| Compound | Symmetry | Case | Theory | Remark | γ_surf [J/m2] |
|---|---|---|---|---|---|
| delta′-Ti2N | I41/amd | (001) surface, 11.0 Å film | PBEsol | - | 2.14 |
| byströmite (MgSb2O6) | - | (100) surface plane, slab thickness = 7.0 Å | PBEsol | - | 1.29 |
| rock-salt ScP(001) | - | slab thickness = 5.3 Å | vdW-DF-cx | doubtful: it includes the strain energy of another functional's geometry | 1.06 |
| WMo2Si6 | C222 | (001) surface, 13.2 Å film | optB86b-vdW | doubtful: it includes the strain energy of another functional's geometry | 2.27 |
| tetragonal Bi2NbVO8(100) | I-4m2 | slab thickness = 3.7 Å | r2SCAN | - | 0.41 |
| trigonal Nb2CN(11-20) | P3m1 | slab thickness = 8.1 Å | PBEsol | - | 1.73 |
| ZnSiO3 | C2/m | (001) surface, 5.5 Å film | MACE-MPA-0 (machine-learned potential) | - | 0.78 |
| orthorhombic InAlN2(100) | Pna2_1 | slab thickness = 11.5 Å | PBE | - | 1.58 |